Calculated properties

formula	case	method	remark	result
hydroxylated (0001) slab of hexagonal La2O3 (OH coverage: 10.0 nm⁻²)	Al atom (in CH3Al; bonded to C, and to 3 O of the surface) of the adsorbed product of the step O-H* + O-AlMe2* → (O)2AlMe* + CH4 (earlier: AlMe3 monomer binds at O-H and loses Me as CH4), adsorption density 0.83 nm⁻²	PBEsol ΔSCF on r2SCAN+rVV10 geometries	not checked against measurements; one of several forms of this termination; the surface is metastable, as it has a lower form; the product may have lower forms; a little less sure, as it converged slowly	core-level Al 2p3/2 binding-energy shift (relative to Al bonded to 3 C in gaseous AlMe3) -3.17 eV
Ir(111), with a quarter layer of O in fcc hollows (2×2)	Al atom (bonded to C and 2 Cl, and to O of the surface) of intact adsorbed AlMeCl2, coverage 0.98 per nm²	RPBE ΔSCF on r2SCAN+rVV10 geometries	not checked against measurements; at best metastable, as a reacted form is lower	core-level Al 2p3/2 binding-energy shift (relative to Al bonded to C and 2 Cl in gaseous AlMeCl2, after adding the adsorbate-free surface's work function) -2.46 eV
AlN(0001), with NH2 on three in four of the top Al atoms and NH3 on the rest	surface Al atom (bonded to 3 N, and to O of the adsorbate; 1.9 Å below the adsorbate-free surface's top heavy atom) beside reacted CO2 (turned into CH2NO2 (with NH2 from the slab, on Al)), coverage 1.00 per nm²	PBEsol ΔSCF on r2SCAN+rVV10 geometries	its lab check passed, but had no case like this; the slab has an unscreened polarization field; the slab's own field lowers the top's lines by roughly 0.55 eV against the substrate's; other products may be lower	core-level Al 2p3/2 binding-energy shift (relative to the substrate's own line) 0.18 eV
clean a-Al2O3 slab	surface Al atom (bonded to 3 O, and to Cl of the adsorbate; 0.2 Å below the adsorbate-free surface's top heavy atom) beside reacted ZrCl4 (split into Cl3Zr (on Al and O) and Cl (on Al)), adsorption density 0.90 nm⁻²	r2SCAN ΔSCF on r2SCAN+rVV10 geometries	its lab check passed, but had no case like this; one small patch, and a learned potential made the glass; other products may be lower	core-level Al 2p3/2 binding-energy shift (relative to the substrate's own line) 0.50 eV; initial-state part of the Al 2p3/2 shift (relative to the substrate's own line) 0.38 eV; final-state (screening) part of the Al 2p3/2 shift (relative to the substrate's own line) 0.12 eV
dimerized (100) surface of Si0.5Ge0.5 with (2×1) periodicity and one chlorine atom adsorbed on each dimer atom	Al atom (in C4H10Al; bonded to 2 C, and to Cl of the surface) of reacted AlEt3 (split into C4H10AlCl (with Cl from the slab, with no bond to the surface) and C2H5 (on Si)), adsorption density 0.82 nm⁻²	r2SCAN ΔSCF on r2SCAN+rVV10 geometries	not checked against measurements; one random arrangement of the alloy; other products may be lower	core-level Al 2p3/2 binding-energy shift (relative to Al bonded to 3 C in gaseous AlEt3) -0.41 eV; initial-state part of the Al 2p3/2 shift (relative to Al bonded to 3 C in gaseous AlEt3) 0.92 eV; final-state (screening) part of the Al 2p3/2 shift (relative to Al bonded to 3 C in gaseous AlEt3) -1.33 eV
fluorinated wurtzite ZnO(10-10), with 11.9 F per nm²	Al atom (in C2H6Al; bonded to 2 C, and to F and O of the surface) of reacted AlMe2Cl (split into C2H6Al (on F, O and Zn) and Cl (on Zn)), coverage 0.75 per nm²	r2SCAN ΔSCF on r2SCAN+rVV10 geometries	not checked against measurements; the surface is metastable, as it has a lower form; other products may be lower	core-level Al 2p3/2 binding-energy shift (relative to Al bonded to 2 C and Cl in gaseous AlMe2Cl) -0.44 eV; initial-state part of the Al 2p3/2 shift (relative to Al bonded to 2 C and Cl in gaseous AlMe2Cl) 0.76 eV; final-state (screening) part of the Al 2p3/2 shift (relative to Al bonded to 2 C and Cl in gaseous AlMe2Cl) -1.20 eV
TiN(111) with a full NH adlayer extending the nitrogen sublattice	Al atom (bonded to 3 C, and to N of the surface) of intact adsorbed AlEt3, adsorption density 1.08 nm⁻²	RPBE ΔSCF on r2SCAN+rVV10 geometries	not checked against measurements; an idealized termination; the hole is probably overscreened in this small cell	core-level Al 2p3/2 binding-energy shift (relative to Al bonded to 3 C in gaseous AlEt3, after adding the adsorbate-free surface's work function) -3.98 eV
bare W(110)	Al atom (bonded to O and 2 C, and to 2 W of the surface) of intact adsorbed AlMe2(OiPr), coverage 0.88 per nm²	PBEsol ΔSCF on r2SCAN+rVV10 geometries	not checked against measurements; at best metastable, as a reacted form is lower	core-level Al 2p3/2 binding-energy shift (relative to Al bonded to O and 2 C in gaseous AlMe2(OiPr), after adding the adsorbate-free surface's work function) -1.75 eV
α-quartz SiO2(10-10) with 7.6 vicinal silanols per nm²	Al atom (bonded to 3 C, and to O of the surface) of intact adsorbed AlMe3, coverage 0.76 per nm²	PBEsol ΔSCF on r2SCAN+rVV10 geometries	not checked against measurements	core-level Al 2p3/2 binding-energy shift (relative to Al bonded to 3 C in gaseous AlMe3) -1.42 eV